Computed values

RhBO3 (space group R-3c)
functional: TM
effective mass of electrons: 1.67 mₑ

Cs2Cd2AsBi (space group P4mm)
functional: HSE
remark: doubtful
calculated energy gap: 0.3 eV

PdNiY2As2 (space group Pmc21)
functional: GGA-PBEsol
average volume per atom: 19 Å3/atom

BiAgRbCs (space group P21/m)
functional: r²SCAN
arithmetic mean of the Voigt and Reuss shear moduli: 6.13 GPa
Hill-averaged Young's modulus: 16.15 GPa
polycrystalline Poisson's ratio ν (Hill average): 0.318
longitudinal wave velocity of the polycrystalline aggregate: 2.083 km/s
isotropic aggregate V_S: 1.077 km/s

Mo3Sr2O8 (space group C2/m)
functional: PBEsol+DMFT
largest long-lived d-shell local moment in the paramagnetic state: 0.109 μB
largest instantaneous d-shell magnetic moment: 1.630 μB

Pd5AuBi4 (space group Immm), at 2 GPa
functional: BEEF-vdW
D(E) averaged from about 0.2 eV below to about 0.2 eV above E_F: 0.471 states/eV per atom

monoclinic MnGeO3, AFM, alternating (001) planes
functional: PBEsol+U
net spin moment: 0.0 μB per atom

MgZn3S4 (space group Cmmm)
functional: MACE-MPA-0 (machine-learned potential)
average volume per atom: 17 Å3/atom

RuYbO3 (space group Pnma)
functional: MACE-MPA-0 (machine-learned potential)
remark: without LO-TO splitting
highest phonon wavenumber at q = 0 (without LO–TO splitting): 611 cm⁻¹

C4H7BrINTe2 (space group Cc), +2% strain along [001], no Poisson relaxation
functional: HSE
remark: doubtful: a control may not isolate what it is meant to, or may not be quite as described
calculated energy gap: 2.8 eV

Hf3TiC2O2 (space group P-3m1)
functional: SevenNet-l3i5 (machine-learned potential)
arithmetic mean of the Voigt and Reuss shear moduli: 48.94 GPa
Hill-averaged Young's modulus: 136.4 GPa
C11: 331.5 GPa
C12: 153.3 GPa
C13: 146.4 GPa
C33: 381.3 GPa

Ni4AgAl5 (space group P4/mmm)
functional: HSE
remark: doubtful: it includes the strain energy of another functional's geometry
ΔE_f: -0.6 eV per atom